DFT results

Crystal & Symmetry & Functional & Result \\
\hline
Pd2CuBr6 & C2/c & r2SCAN+U+rVV10 & net magnetization 0.00 Bohr magnetons per atom \\
UTlO3F & P21/m & r2SCAN shifted to the HSE06 gap with spin–orbit coupling & refractive index (589 nm, 56° from c) 2.10; refractive index n along [010] at λ = 589 nm 2.13; principal refractive index at 589 nm (19° from a) 2.23 \\
AgLiAt2 & P3m1 & hybrid DFT (HSE06) & theoretical band gap 2.28 eV \\
AuYSrSe3 & Cmcm & r2SCAN+rVV10 & bulk modulus divided by modulus of rigidity 2.94; longitudinal sound velocity vL 3.44 km s⁻¹; shear sound velocity 1.66 km s⁻¹; mean acoustic wave velocity 1.87 km s⁻¹; ΘD 190 K; glass limit of κ_lat 0.44 W m⁻¹ K⁻¹ \\